compound & symmetry & case & method & remark & result \\
\hline
BaAs$_{2}$O$_{6}$ & C2/c & K$_{\mathrm{Ba}}$ defect & r2SCAN with HSE06 band edges & further charges may be stable & acceptor level (0/-1) above E$_{v}$ 1.39 eV; acceptor level (0/-1) below E$_{c}$ 3.61 eV \\
monoclinic Ga$_{2}$O$_{3}$ & - & (Fe$_{\mathrm{Ga}}$ + S$_{\mathrm{O}}$) complex & hybrid DFT (HSE06) & - & transition level (+2/0) above E$_{v}$ 1.58 eV; transition level (+2/0) below E$_{c}$ 2.60 eV; acceptor level (0/-1) above E$_{v}$ 3.61 eV; acceptor level (0/-1) below E$_{c}$ 0.57 eV \\
strontium oxide (SrO$_{2}$) & Pnma & N$_{\mathrm{O}}$ defect, site 4c at 0.37 0.25 0.57 & r2SCAN with HSE06 band edges & - & donor level (+1/0) above E$_{v}$ 0.57 eV; donor level (+1/0) below E$_{c}$ 3.69 eV; acceptor level (0/-1) above E$_{v}$ 3.21 eV; acceptor level (0/-1) below E$_{c}$ 1.04 eV \\
strontium titanium nitride (Sr$_{5}$Ti$_{2}$N$_{6}$) & C2/c & Li$_{\mathrm{Sr}}$ defect, site 8f at 0.04 0.24 0.0 & r2SCAN with HSE06 band edges & further charges may be stable & acceptor level (0/-1) above E$_{v}$ 0.45 eV; acceptor level (0/-1) below E$_{c}$ 2.14 eV \\
CaS$_{2}$C$_{2}$N$_{2}$ & C2/c & Li$_{\mathrm{Ca}}$ defect & DD-RSH-CAM & further charges may be stable & acceptor level (0/-1) above E$_{v}$ 1.19 eV; acceptor level (0/-1) below E$_{c}$ 4.75 eV \\
diamond (C) & - & N$_{\mathrm{i}}$ defect & r2SCAN with HSE06 band edges & - & donor level (+1/0) above E$_{v}$ 0.75 eV; donor level (+1/0) below E$_{c}$ 4.56 eV; acceptor level (0/-1) above E$_{v}$ 4.07 eV; acceptor level (0/-1) below E$_{c}$ 1.24 eV \\
GeO & Pca21 & Mg on Ge's site & hybrid DFT (HSE06) & further charges may be stable & transition level (0/-2) above E$_{v}$ 2.00 eV; transition level (0/-2) below E$_{c}$ 0.71 eV \\
BaGaBO$_{3}$F$_{2}$ & P6$_{3}$/m & Cl$_{\mathrm{O}}$ defect & DD-RSH-CAM & - & transition level (+1/-1) above E$_{v}$ 7.61 eV; transition level (+1/-1) below E$_{c}$ 2.08 eV \\